Compound  Symmetry  Method  Lowest optical phonon frequency at Γ (imaginary shown as negative) [cm^-1]
P1 Rb6 Sb1 Te8  Amm2, no. 38  PET-OMat-S (machine-learned potential)  11.43
Al3 B2 Ga1 Sb6  P31m, no. 157  PET-OMat-S (machine-learned potential)  51.58
Hg1 Pb5 S6  P6̄m2, no. 187  PET-OMat-S (machine-learned potential)  17.16
As2 Ni2 Rb1  I4/mmm, no. 139  DFT (PBE)  51.63